First-principles data

In the lab, Ca(BrO3)2 (phase not stated) shows a formation enthalpy of -171.8 kcal/mol.
Q: What does r²SCAN give for Ca(BrO3)2 (space group Fdd2)?
A: The formation enthalpy is -0.7 eV per atom.

Q: What does r2SCAN+rVV10 give for CuAuGeSe3 (space group Pca21)?
A: The formation enthalpy is -0.2 eV per atom.

Task: estimate the r²SCAN result for SrCdAlF7 (space group Pnma).
Answer: formation enthalpy -3.6 eV per atom

Task: estimate the r2SCAN+rVV10 result for Y2VTe5 (space group C2).
Answer: formation enthalpy -1.2 eV per atom

Q: What does r2SCAN+rVV10 give for TiAlAs2 (space group Pmn21)?
A: The formation enthalpy is -0.8 eV per atom.

Q: What does r2SCAN+rVV10 give for LaGeP2 (space group P21)?
A: The formation enthalpy is -0.9 eV per atom.

Task: estimate the r²SCAN result for Ti2P (space group Pnnm).
Answer: formation enthalpy -1.1 eV per atom

Q: What does r2SCAN+rVV10 give for YCu5O4 (space group C2/c)?
A: The formation enthalpy is -1.3 eV per atom.

Q: What does r2SCANh give for TiP2TeSe5 (space group Cc)?
A: The formation enthalpy is -0.5 eV per atom.

Task: estimate the r2SCAN+U result for CuGeO3 (space group P21/c).
Answer: formation enthalpy -1.4 eV per atom

Q: What does r²SCAN give for Ta7C (space group C2/m)?
A: The formation enthalpy is -0.2 eV per atom.

Task: estimate the PBEsol result for Sc16IrZnGa6Al8 (space group Fm-3m).
Answer: formation enthalpy -0.6 eV per atom

Task: estimate the HSE06 result for NiAlO2 (space group C2/m).
Answer: formation enthalpy -2.2 eV per atom

Task: estimate the r²SCAN result for AuScO (space group Pbam).
Answer: formation enthalpy -2.4 eV per atom

Q: What does r2SCAN+rVV10 give for HfSnWSe6 (space group P1)?
A: The formation enthalpy is -0.8 eV per atom.

Q: What does r²SCAN give for MgInO2 (space group P4/nmm)?
A: The formation enthalpy is -2.2 eV per atom.